Compound & Symmetry & Case & Theory & Remark & Formation energy [eV] \\
\hline
Hf5ZrC6 & P-3m1 & neutral C vacancy (site 1 of 3), 36-atom cell, from the pure elements & PET-OMAD-S (machine-learned potential) & - & 1.14 \\
Zn$_{3}$Au$_{4}$Sc & P4/mmm & neutral Sc monovacancy, 32-atom supercell, referenced to the pure elements & HSE06 hybrid DFT & doubtful: it includes the strain energy of another functional's geometry & 2.55 \\
InV$_{3}$C$_{2}$ & P6$_{3}$/mmc & neutral In monovacancy, 48-atom supercell, referenced to the pure elements & r2SCAN+SOC & - & 1.28 \\
Pb3Bi2S6 & P-1 & neutral S vacancy (site 7 of 7), 44-atom cell, from the pure elements & AM05 & doubtful: it includes the strain energy of another functional's geometry & 1.85 \\
Mg2Au2Ag & P4/mbm & neutral Mg-on-Ag antisite, 30-atom cell, from the pure elements & r2SCAN+SOC & doubtful: it includes the strain energy of another functional's geometry & -0.71 \\
Sc$_{2}$TeSe & R$\bar{3}$m & neutral interstitial Te, 28-atom supercell, referenced to the pure elements & r2SCAN meta-GGA & - & 3.82 \\
ZnBi2F12 & - & neutral F vacancy (site 1 of 6) in a sheet, 30-atom cell, from the pure elements & DFT-LDA & doubtful: it includes the strain energy of another functional's geometry & 1.84 \\
Ge$_{6}$SnSe$_{8}$ & - & neutral Se monovacancy (next to 2 Ge and 1 Sn) in a sheet, 30-atom supercell, referenced to the pure elements & HSE06 hybrid DFT & doubtful: it includes the strain energy of another functional's geometry & 1.29 \\
Pd9CuIn2 & P4/mmm & neutral In-on-Pd antisite (site 1 of 4), 24-atom cell, from the pure elements & HSE06 hybrid DFT & doubtful: it includes the strain energy of another functional's geometry & -2.14 \\
In3Ga5Se5S3 & P3m1 & neutral S-on-Se antisite (site 2 of 5), 64-atom cell, from the pure elements & r2SCAN+D3(BJ) & - & -0.23 \\
W3CoB3 & Cmcm & neutral B vacancy (9-fold site), 42-atom cell, from the pure elements & BEEF-vdW & doubtful: it includes the strain energy of another functional's geometry & 1.33 \\
WPt6Au & P4/mmm & neutral Pt-on-W antisite, 32-atom cell, from the pure elements & r2SCAN meta-GGA & - & 1.24 \\